Simulation summary

zinc-blende vanadium mononitride
functional: MS2
computed band gap Eg: 0.00 eV
expt.: VN (NaCl type, Fm-3m): band gap 0 eV (a metal, no gap)

InGaO₃ [#155]
functional: HSE06@PBE
computed band gap Eg: 3.22 eV
expt.: InGaO3 (β-Ga2O3 type, C2/m): band gap 3.3 eV (approximate)